First-principles data

Within r²SCAN, Co5IrGa6 (space group Cmmm) is found to have a stiffness matrix element C44 of 110 GPa, a stiffness matrix element C55 of 110 GPa and a stiffness matrix element C66 of 42.5 GPa.

Zr4Pd3Au (space group Pm) was studied in r²SCAN, where its stiffness matrix element C46 equals 1.9 GPa.